formula & space group & experimental value & theory & formation energy per atom [eV/atom] \\
\hline
NaCd(NO$_2$)$_3$ & R3 & - & r2SCAN meta-GGA & -0.63 \\
KAlAs$_2$ & Fmmm & - & r2SCAN+rVV10 & -0.39 \\
Ag$_9$Cu$_8$Ga$_{21}$O$_{36}$ & P-3m1 & - & GGA-PBEsol & -1.39 \\
LiMg$_2$Ga$_3$ & Cmmm & - & r2SCAN meta-GGA & -0.20 \\
La$_2$AlRhO$_6$ & R-3 & - & r2SCAN meta-GGA & -2.98 \\
ordered TlTe$_{0.5}$S$_{1.5}$ & Pnma & - & r2SCAN+rVV10 & -0.21 \\
Ruddlesden-Popper Sr$_2$TiO$_4$ & - & formation enthalpy -2309.2 kJ/mol (298 K) & r2SCAN+rVV10 & -3.42 \\
(HF)(NOF$_3$) & P2$_1$ & - & r2SCAN+rVV10 & -0.90 \\
CuAuBi$_2$ & P-3m1 & - & r2SCAN meta-GGA & 0.05 \\
KNaSn & P6$_3$/mmc & - & r2SCAN+rVV10 & -0.12 \\
BaTb$_2$CoO$_5$ & Immm & - & r2SCAN meta-GGA & -3.06 \\
RaB$_2$S$_4$ & I422 & - & r2SCAN+rVV10 & -1.10 \\
BaHfN2 & P63/mmc & - & r2SCAN meta-GGA & -1.42 \\
Sr$_2$YSbO$_6$ & Fm-3m & - & HSE06 hybrid DFT & -2.71 \\
Ra3Au2 & R-3 & - & r2SCAN meta-GGA & -0.59 \\
CuNa3OTe & #107 & - & r2SCAN meta-GGA & -1.00 \\